Computed values

- Hf2ZrCo9 intermetallic (R-3m, rhombohedral): rMS-RPBEl (remark: doubtful: it includes the strain energy of another functional's geometry) enthalpy of formation -0.23 eV/atom
- VCuCd2 intermetallic (P4/mmm, tetragonal): r2SCAN enthalpy of formation 0.18 eV/atom
- ZnIn2Se4 (zinc indium selenide) (R3m, rhombohedral): vdW-DF2 enthalpy of formation -0.52 eV/atom
- C7H4Br2Se (P21/m, monoclinic): LDA (remark: doubtful: it includes the strain energy of another functional's geometry) enthalpy of formation 0.15 eV/atom
- Hf2CoRh intermetallic (P4/mmm, tetragonal): r2SCAN-L enthalpy of formation -0.58 eV/atom
- RhNiAgAl3 (Amm2): LDA (remark: doubtful: it includes the strain energy of another functional's geometry) enthalpy of formation -0.58 eV/atom
- ZrTiMo2S8 (zirconium titanium molybdenum sulfide) (P-6m2, hexagonal): HSE06+D3(BJ) (remark: doubtful: it includes the strain energy of another functional's geometry) enthalpy of formation -1.20 eV/atom
- ScCu2O4 (scandium copper oxide) (I41/a, tetragonal): r2SCAN-L (remark: doubtful: it includes the strain energy of another functional's geometry) enthalpy of formation -1.79 eV/atom
- CrPt6Pb intermetallic (P4/mmm, tetragonal): optB88-vdW (remark: doubtful: it includes the strain energy of another functional's geometry) enthalpy of formation -0.09 eV/atom
- Na2ReF6 (P-3m1): LDA (remark: doubtful: it includes the strain energy of another functional's geometry) enthalpy of formation -2.47 eV/atom
- BaVCl6 (barium vanadium chloride) (R-3, rhombohedral): LDA (remark: doubtful: it includes the strain energy of another functional's geometry) enthalpy of formation -2.05 eV/atom
- Mg2TiAu2Ga2 intermetallic (R-3m, rhombohedral): PET-MAD-S 1.6 (machine-learned potential) enthalpy of formation -0.44 eV/atom
- Li2MoF6 (lithium molybdenum fluoride) (P312, trigonal): SCAN (remark: doubtful: it includes the strain energy of another functional's geometry) enthalpy of formation -2.92 eV/atom
- NaBiW2S8 (sodium bismuth tungsten sulfide) (C2/m, monoclinic): PBEsol enthalpy of formation -0.44 eV/atom
- Ti4CoHg intermetallic (P4/mmm, tetragonal): MACE-MPA-0 (machine-learned potential) enthalpy of formation -0.18 eV/atom
- Nb8Ag intermetallic (I4/mmm, tetragonal): SevenNet-0 (machine-learned potential) enthalpy of formation 0.09 eV/atom
- Pu3Pb intermetallic (P4mm, tetragonal): rev-vdW-DF2 (remark: doubtful: it includes the strain energy of another functional's geometry) enthalpy of formation -0.31 eV/atom
- GeIn2S (Pmn21, orthorhombic): r2SCAN+D3(BJ) (remark: doubtful: it includes the strain energy of another functional's geometry) enthalpy of formation -0.32 eV/atom
- BaMgOP2Sr2 (I4mm, tetragonal): MACE-MPA-0 (machine-learned potential) enthalpy of formation -1.31 eV/atom
- C34H24Se2 (C2/c, monoclinic): rVV10 enthalpy of formation -0.03 eV/atom
- Sc8Au6InSn intermetallic (C2/m, monoclinic): PET-OMAD-S (machine-learned potential) enthalpy of formation -0.76 eV/atom
- Ga3Al5N7Sb (P3m1): PBEsol enthalpy of formation -0.92 eV/atom
- Ga2Ge2Te5 (P-3m1, trigonal): HSE06 (remark: doubtful: it includes the strain energy of another functional's geometry) enthalpy of formation -0.14 eV/atom
- Ca2AgBiSe4 (calcium silver bismuth selenide) (P2/m, monoclinic): PET-MAD-S 1.6 (machine-learned potential) enthalpy of formation -1.25 eV/atom
- As3GaIn5Sb3 (P3m1, trigonal): PBEsol enthalpy of formation -0.10 eV/atom
- PtTa2Te6 (platinum tantalum telluride) (C2/m, monoclinic): MS-B86bl (remark: doubtful: it includes the strain energy of another functional's geometry) enthalpy of formation -0.36 eV/atom
- Rb2CdTiO4 (I-4): r2SCAN+D3(BJ) enthalpy of formation -2.27 eV/atom
- ZnCd3Ta2Pd18 intermetallic (I4mm, tetragonal): SOGGA11 (remark: doubtful: it includes the strain energy of another functional's geometry) enthalpy of formation -0.37 eV/atom
- Co2CuAl4 (R-3m): MACE-MPA-0 (machine-learned potential) enthalpy of formation -0.42 eV/atom
- ScFeO3 (scandium iron oxide) (R-3c, rhombohedral): PBEsol enthalpy of formation -2.29 eV/atom
- Pd9Pb2Ge (palladium lead germanide) (P-3m1, trigonal): PET-OMat-S (machine-learned potential) enthalpy of formation -0.30 eV/atom
- B2 LaMg: r2SCAN enthalpy of formation -0.13 eV/atom [experiment: formation enthalpy -5.7 kcal/mol (298 K)]